Simulation summary

compound & symmetry & functional & mean atomic volume [Å3/atom] \\
\hline
tetragonal NbGeSb & P4/nmm, no. 129 & PBEsol & 18.7 \\
sulvanite-type copper tantalum telluride & - & PET-OMat-S+D3(BJ) (machine-learned potential) & 24.6 \\
orthorhombic RuCo$_{3}$Ni$_{2}$ & Pmmm, no. 47 & PET-OMat-S (machine-learned potential) & 11.4 \\
cubic AlIn$_{3}$N$_{4}$ & P$\bar{4}$3m, no. 215 & r²SCAN & 14.1 \\